[r2SCAN+D3(BJ)] rocksalt indium(III) arsenide (space group Fm-3m), -4.5% uniaxial deformation along [110]: mean density of states in a window of roughly ±0.2 eV centred on EF = 0.492 states/eV per atom, average electron speed at the Fermi level = 7.984 10⁵ m/s, applied uniaxial stress (σ > 0 for tension) = -4.014 GPa
[LDA] NiLa₂Si (space group R3m): mean density of states in a window of roughly ±0.2 eV centred on EF = 0.838 states/eV per atom, average electron speed at the Fermi level = 2.979 10⁵ m/s